First-principles data

We ran SevenNet-l3i5 (machine-learned potential) on TaNbO5 (P2/m) and found that its volume is 14.3 Å³ per atom.
We ran PET-OMat-S+D3(BJ) (machine-learned potential) on MgN₂Si (R3m) (biaxial ε_∥ = -1.5%, (0001) plane) and found that its volume is 10.5 Å³ per atom.
We ran PBE on a sheet of NbReS4 and found that its ionization potential is 5.72 eV.
We ran PET-OMAD-S (machine-learned potential) on a 2D form of AsScSe₂Te (fixed ScSbSe₂Te cell) (remark: without LO-TO splitting) and found that its highest zone-center phonon frequency is 251 cm⁻¹.
When LiMnF3 (R-3) is calculated with PBE (remark: not the ground state), the density is 3.406 g/cm³, the mean distance to the nearest neighbour is 2.029 Å, the lattice constant a is 5.330 Å, the lattice constant c is 14.13 Å and the shortest distance from Mn to another atom is 2.083 Å.
We ran LDA on Fe₂HfO₆Sr (R32) (fixed SrAl₂HfO₆ cell) and found that its net magnetic moment is 0.57 μB per atom.
We ran WC on ordered NiSi₀.₂₅Ge₀.₇₅ (Pmn2₁) (remark: doubtful: it includes the strain energy of another functional's geometry) and found that its formation energy is -0.41 eV per atom.
When AsMnNi (P6̄2m) (pressure: 6 GPa) is calculated with PBEsol, the lattice constant a is 5.979 Å, the lattice constant c is 3.491 Å, the density is 8.689 g/cm³, the mean distance to the nearest neighbour is 2.319 Å and the mean distance from the Ni site to its 4 nearest neighbours is 2.291 Å.